First-principles data

With r2SCAN with HSE06 band edges, we obtain for a W interstitial in hafnium silicate [I4₁/amd, #141] (remark: a lower state may be missing; spin-orbit coupling matters here, and is left out; less sure for a partly filled d or f shell; an unsure finite-size correction; the host's gap may be too narrow) a (+5/+6) CTL above the VBM of 1.45 eV, a (+5/+6) CTL below the CBM of 5.80 eV, a (+3/+5) CTL above the VBM of 2.56 eV, a (+3/+5) CTL below the CBM of 4.68 eV, a (+2/+3) CTL above the VBM of 3.14 eV and a (+2/+3) CTL below the CBM of 4.11 eV.